Computed values

optB88-vdW//rev-vdW-DF2 gives the reaction Al(CH3)2Cl* → Al(CH3)Cl* + CH3* on Al-terminated θ-CuAl2(001) precovered with 2.2 hfac per nm² (1.83 nm² cell, hfac: hexafluoroacetylacetonate) (remark: the same calculation in rev-vdW-DF2 missed its lab check on clean surfaces' barriers; the layer has a lower arrangement that the search missed; counts from the reactant's rearranged layer; the top may be too high, as its layer is in a higher form than the reactant's; the search may have missed a lower arrangement of the layer) an energy of the transition state relative to the gas-phase reactant of -0.51 eV.